First-principles data

4H-carborundum, Be_Si-Oᵢ complex, 4H polytype, charge -1, Cs symmetry, atom: the defect's Be, with 1 O and 3 C as neighbours by DFT (r2SCAN) => single-atom (Einstein) wavenumber (stiffest axis, with all other atoms held) 634 cm-1, single-atom (Einstein) wavenumber (middle axis, with all other atoms held) 572 cm-1, single-atom (Einstein) wavenumber (softest axis, with all other atoms held) 489 cm-1
wurtzite aluminium nitride in P6₃mc, Si_Al-Ti_Al complex, charge 0, C1 symmetry, atom: the defect's Si, with 4 N as neighbours by PBEsol at r2SCAN's lattice => single-atom (Einstein) wavenumber (stiffest axis, with all other atoms held) 579 cm-1